r2SCAN predicts that potassium nitrate phase IV [No. 62] has a mean on site force constant (K) of 36 N/m, a mean on site force constant (N) of 939 N/m and a mean on site force constant (O) of 372 N/m. r2SCAN gives La2Zr2O5S2 [I4/mmm] a mean on site force constant (La) of 164 N/m, a mean on site force constant (Zr) of 367 N/m, a mean on site force constant (O) of 175 N/m and a mean on site force constant (S) of 108 N/m. r2SCAN gives CaZn [No. 63] a mean on site force constant (Ca) of 48 N/m and a mean on site force constant (Zn) of 48 N/m. r2SCAN predicts that SrRu2O6 [No. 193] has a mean on site force constant (Sr) of 92 N/m, a mean on site force constant (Ru) of 537 N/m and a mean on site force constant (O) of 205 N/m. r2SCAN+rVV10 predicts that CHN5O3 [No. 9] has a mean on site force constant (C) of 827 N/m, a mean on site force constant (H) of 192 N/m, a mean on site force constant (N) of 719 N/m and a mean on site force constant (O) of 442 N/m. r2SCAN gives NiSi [Pmmn] a mean on site force constant (Ni) of 153 N/m and a mean on site force constant (Si) of 168 N/m. r2SCAN predicts that fluoro-tremolite Ca2Mg5Si8O22F2 has a mean on site force constant (Ca) of 133 N/m, a mean on site force constant (Mg) of 188 N/m, a mean on site force constant (Si) of 758 N/m, a mean on site force constant (O) of 349 N/m and a mean on site force constant (F) of 109 N/m. r2SCAN+U gives SrZnMn(PO4)2 [No. 2] a mean on site force constant (Sr) of 95 N/m, a mean on site force constant (Zn) of 169 N/m, a mean on site force constant (Mn) of 152 N/m, a mean on site force constant (P) of 994 N/m and a mean on site force constant (O) of 328 N/m. r2SCAN predicts that BaBr2·2H2O [C2/c] has a mean on site force constant (Ba) of 69 N/m, a mean on site force constant (O) of 555 N/m, a mean on site force constant (H) of 267 N/m and a mean on site force constant (Br) of 38 N/m. r2SCAN predicts that orthorhombic zinc monoantimonide [No. 61] has a mean on site force constant (Zn) of 67 N/m and a mean on site force constant (Sb) of 122 N/m. r2SCAN+rVV10 gives Ca2BiF [No. 14] a mean on site force constant (Ca) of 83 N/m, a mean on site force constant (Bi) of 70 N/m and a mean on site force constant (F) of 92 N/m. r2SCAN gives Ca3PN [Pnma] a mean on site force constant (Ca) of 100 N/m, a mean on site force constant (P) of 73 N/m and a mean on site force constant (N) of 132 N/m.